With DFT-r2SCAN, we obtain for an O atom (bonded to 2 In, 1 Ga and 1 Zn; 2.45 Å from the defect) at an O vacancy holding one H (charge -1; as H on metal; the missing O was bonded to 2 In, 1 Ga and 1 Zn; nearest metals In at 2.1 Å, Ga at 2.1 Å, Zn at 2.2 Å, In at 2.3 Å and Zn at 3.3 Å) in non-crystalline InGaZnO₄ (remark: such values missed their lab check; a learned potential made the glass; it may ionize in a larger cell; metals trap two of the electrons, and in HSE06 such forms are almost never as stable as charge +1) an electric quadrupole coupling constant C_Q of the O-17 nucleus of 2.31 MHz and an EFG tensor asymmetry of 0.42.